First-principles data

According to BEEF-vdW, the point defect Ga$_{\mathrm{In}}$ (4-fold site) in orthorhombic ScIn$_2$S$_4$ (Imma) (1 in 8) has a density of states N(E) averaged over approximately E$_F$ ± 0.4 eV of 0.367 states/eV per atom.
According to r2SCAN+rVV10, the point defect Sn$_{\mathrm{In}}$ (12-fold site) in monoclinic ScPdIn$_2$ (C2/m) (1 in 16) has a ΔE$_{sub}$ of 0.00 eV.